According to r2SCAN, platinum-electrode stack, Pt(111)/a-ZrO2/Pt(111), with one oxygen vacancy (in amorphous ZrO2, 3.9 Å from the outermost electrode layer at interface 1, site with 3 Zr nearest neighbours, areal density 9.9×10¹³ cm⁻²) (remark: one site in one model; includes another atom's leaving its site) has a number of Bader electrons that the electrode gains from the defect of 0.79 and a shortest distance across the vacancy, Zr-Zr of 3.45 Å.
At the rev-vdW-DF2 level, atomic H adsorbed on Al-terminated θ-CuAl2(001) precovered with 4.1 C2H5 per nm² (supercell area of 1.46 nm²) (remark: the surface itself rearranges) shows a shortest bond from adsorbate H to surface Al of 1.65 Å.
At the r²SCAN on r²SCAN+rVV10 geometries level, the reaction Si-O + H2 → Si-H + H-O of one molecule with one Si-O bond in SiO2 in non-crystalline form (one representative site, d(Si–O) = 1.63 Å, ∠Si–O–Si = 128°, attacked Si bound to 4 O, leaving O to 2 Si) (remark: not checked against measurements; a learned potential made the glass) shows an energy of the molecule beside the bond before it reacts (relative to the free gas and the empty glass) of -0.05 eV.
At the B2GP-PLYP-D3(BJ)//ωB97X-D3(BJ) level, gaseous SbMe2(SMe) (name: (methanethiolato)dimethylantimony) (remark: not checked against measurements) shows a vertical ionization energy of 8.38 eV, an adiabatic ionization energy of 7.84 eV, an adiabatic electron affinity of 0.02 eV and an anion vertical detachment energy of 0.73 eV.
According to optB88-vdW//r²SCAN+rVV10, the reaction O-H* + Hf(NMe2)4 → O-Hf(NMe2)3* + HNMe2 (Hf(NMe2)4 = tetrakis(dimethylamido)hafnium) at a full inhibitor layer of (dimethylamino)trimethylsilane (bound by SiMe3(NMe2) + H* → SiC3H9* + C2H7N; 2.5 per nm²) on non-crystalline HfO2 with 6.7 surface OH groups per square nanometer (surface cell area 1.19 nm²) (remark: not checked against measurements; one patch of a glass that a learned potential made; the top may be a constrained point on the way into the layer) has a transition-state energy (relative to the separated reactants) of 0.40 eV, an activation barrier (from the adsorbed state) of 1.61 eV and a shift of the transition-state energy by the inhibitor (inhibited less uninhibited surface, each at its best site) of 2.41 eV.
At the HSE06 on r²SCAN geometries level, an O atom (bonded to 2 In, 1 Ga and 1 Zn; 2.83 Å from the defect) at interstitial H (charge +1; as a hydroxyl; nearest metals In at 2.5 Å, Ga at 2.7 Å, In at 2.7 Å, In at 2.9 Å and Ga at 2.9 Å) in a-InGaZnO (In:Ga:Zn = 2:1:2) (remark: such values missed their lab check; a learned potential made the glass) shows a quadrupole coupling C_Q of ¹⁷O of -2.55 MHz.
At the r²SCAN+rVV10 level, polar orthorhombic (Pca21) ZrO2 with Sr on 3.12% of the cation sites and compensating vacancies on 1.56% of the O sites ((001) film, -1% biaxial strain, one Zr31SrO63 SQS) shows a mean Bader charge of Sr of 1.59 e, a mean Bader charge of Zr of 2.68 e and a mean Bader charge of O of -1.35 e.
At the r2SCAN level, an O atom (bonded to 1 In and 2 Zn; 3.84 Å from the defect) at an O vacancy (charge 0; the missing O was bonded to 1 In, 1 Ga and 1 Zn; nearest metals Ga at 1.5 Å, In at 1.9 Å, Zn at 3.0 Å, Zn at 3.4 Å and Zn at 3.7 Å) in a-InGaZnO4 (low density, 5.24 g/cc) (remark: not checked against measurements; a learned potential made the glass; with the core hole its sign may differ) shows an initial-state O 1s binding-energy shift (relative to its element's mean in the defect-free film) of 0.07 eV and an initial-state O 1s binding-energy shift (relative to the same atom without the defect) of 0.44 eV.
At the PBE0-D3(BJ)//ωB97X-D3(BJ) level, the gas-phase dissociation TaF5(NHMe2) → TaF4(NHMe2) + F (remark: not checked against measurements) shows a bond dissociation energy at 0 K of 6.16 eV.
According to PBEsol on r²SCAN+rVV10 geometries, an isolated slab with 6 metal-atom layers built from bulk ferroelectric Pca21 Hf0.5Zr0.5O2 in the (001) orientation (polar axis: c, cation order: alternating Hf/Zr planes, substitution: 2 F for one O, substitutions per face: 2 per 26 Å² cell, face labels: by as-cut polarization) (remark: not checked against measurements; the film left that phase as it relaxed, and what it became depends on the search; rough, as the bare film leaves this phase) has an energy change from the bare film (per O replaced by 2 F, taking up HF and giving off H2O, negative if favorable) of -2.428 eV.
At the optB88-vdW//rev-vdW-DF2 level, the reaction between adsorbed Al(CH3CH(CH2)CH3)3F and adsorbed RuF4 that yields adsorbed Al(CH3CH(CH2)CH3)2F and adsorbed Ru(CH3CH(CH2)CH3)F4 on the Al-terminated (100) surface of RuAl (remark: the same calculation in rev-vdW-DF2 missed its lab check; the barrier may be too low, as DFT didn't follow the whole path) shows an activation barrier from the separately adsorbed reactants of 1.08 eV.
According to r²SCAN ΔSCF, substitutional B complexed with a Na interstitial in diamond cubic silicon in Fd-3m (charge 0, atom: B with 4 Si at 2.07 to 2.18 Å and 1 Na at 2.36 Å, part of the defect) (remark: such values missed their lab check, which had only other elements; one k-point can split like atoms by about 0.3 eV) has a core-level B 1s binding-energy shift (relative to B on Si's site at charge -1) of 0.68 eV, an initial-state part of the B 1s shift (relative to B on Si's site at charge -1) of 0.74 eV and a final-state (screening) part of the B 1s shift (relative to B on Si's site at charge -1) of -0.06 eV.
At the rev-vdW-DF2//r²SCAN+rVV10 level, pyridine adsorbed on bare rutile SnO2(110) (not dissociated, surface concentration 0.78E14 cm-2) (remark: depends on the slab's thickness) shows an adsorption energy (negative if bound) of -1.79 eV.
According to harmonic transition-state theory on optB88-vdW//rev-vdW-DF2, the reaction of adsorbed cyclo[C(CHCH3)CHCHCHCH] with adsorbed O to adsorbed cyclo[C(CHCH2)CHCHCHCH] and OH on Ru(0001) (remark: the same calculation in rev-vdW-DF2 missed its lab check on barriers) has a log10 of the forward rate constant in s⁻¹ (200 °C, per site at unit coverages) of -2.7, a log10 of the forward rate constant in s⁻¹ (300 °C, per site at unit coverages) of 0.0, a log10 of the forward rate constant in s⁻¹ (400 °C, per site at unit coverages) of 1.9 and a log10 of the backward rate constant in s⁻¹ (300 °C, per site at unit coverages) of 3.4.
According to ωB97M-V//r²SCAN+rVV10, the reaction Ca* + 2 Hacac(g) → Ca vacancy holding 2 H + Ca(acac)2(g) at a top Ca atom (originally bonded to 5 O) on pristine CaO(100) surface (1.37 nm² supercell) (remark: r2SCAN+rVV10 missed its lab check on which materials etch) has an overall reaction energy per atom removed of -0.56 eV.
At the TASK on r²SCAN geometries level, Si-doped GaN (P63mc, 6.25% of N sites substituted, 2.7×10²¹ cm⁻³) (neutral dopants arranged periodically, fixed undoped r2SCAN cell, without spin-orbit interaction) (remark: not checked against measurements; the valence band edge is ill-defined) shows a shift on doping of the lowest level into which the valence band edge splits (majority spin) of -0.158 eV, a spectral weight of the lowest level into which the valence band edge splits (majority spin) of 64 %, a shift on doping of the second-lowest level into which the valence band edge splits (majority spin) of 1.842 eV and a spectral weight of the second-lowest level into which the valence band edge splits (majority spin) of 21 %.
According to PBEsol, Co vacancy diffusion in hcp cobalt in P6_3/mmc (path: a nearest-neighbour hop in the basal plane) has a migration barrier of 1.00 eV.
At the r²SCAN+rVV10 level, AlN(10-10), with one OH on each top Al and one H on each top N, after replacing 2.2 OH per nm² by F (0.93 nm² supercell) (remark: from a provisional projection; the starting surface has a lower form) shows a mean F-Al ICOHP (added F bonded to 1 Al) of -7.57 eV and a mean F-Al bond order ICOBI (added F bonded to 1 Al) of 0.60.
According to r²SCAN+rVV10, the reaction Si-Si + H2O → Si-OH + H-Si of one molecule with one Si-Si bond in Si-rich a-SiN:H with 13 at.% H (Si52N56H16 model) (at one 2.5 Å bond picked as typical, with the attacked Si bonded to 3 N and 1 Si, and the leaving Si to 3 N and 1 Si at angles of 81°, 109° and 133° to the bond, at the transition state) (remark: the glass is a bond-switching model; the attacked bond doesn't fully break) has a Bader charge of the attacked Si of 2.74 e, a Bader charge of the leaving Si of 2.33 e, a Bader charge of the molecule's O of -1.37 e and a Bader charge of the transferred H of 0.11 e.
According to B2GP-PLYP-D3(BJ)//ωB97X-D3(BJ), the Co(CO)2 + H⁺ + 2e⁻ channel in the electron ionization of gas-phase CoH(CO)2 (remark: not checked against measurements; the double hybrid and the other functionals disagree; spin-contaminated) has a thermochemical threshold energy at 0 K of 14.82 eV.
According to PBEsol ΔSCF on HSE06 geometries, a Ge atom (bonded to 3 Si at 2.39 to 2.46 Å and 1 Ge at 2.49 Å; 0.5 Å into the Si0.75Ge0.25 from the interface) in a stack of SiO2 on (001)-oriented Si0.75Ge0.25 strained to match the silicon lattice (remark: atoms' shifts narrowly missed their lab check; one small model of the interface; the alloy is an ordered stand-in) has a core-level Ge 2p binding-energy shift (relative to the mean line inside the Si0.75Ge0.25) of 0.10 eV, an initial-state part of the Ge 2p shift (relative to the mean line inside the Si0.75Ge0.25) of 0.00 eV and a final-state (screening) part of the Ge 2p shift (relative to the mean line inside the Si0.75Ge0.25) of 0.10 eV.
At the r²SCAN on r²SCAN+rVV10 geometries level, a Cl atom (bonded to 3 Mo of the surface) of reacted MoCl5 (split into Cl4Mo (on Mo and O) and Cl (on Mo)) on p(2×1)-O/Mo(110) (0.5 ML, threefold hollow) (coverage 0.89 × 10¹⁴ cm⁻²) (remark: other products may be lower) shows a Bader charge of Cl (ground state) of -0.53 e, a Bader charge of Cl (with the core hole, counting its charge) of -0.02 e and an adsorbate's gain of Bader electrons with the core hole (which overstates the charge transfer) of 0.57.
At the r²SCAN-D4//ωB97X-D3(BJ) level, cleavage of the SbBr(NH2)–Br bond in gas-phase SbBr2(NH2) (remark: not checked against measurements) shows a bond dissociation energy at 0 K of 2.93 eV.
According to r²SCAN+rVV10, a rearranged variant of OH/a-Al2O3 after 3.6 Br-for-OH substitutions per nm² (1.11 nm² supercell) (remark: a rebuilt layer, which a real surface needn't reach; one patch of a glass that a learned potential made) has a mean Bader charge (added Br bonded to 1 Al) of -0.80 e and a mean Br-Al bond length (added Br bonded to 1 Al) of 2.298 Å.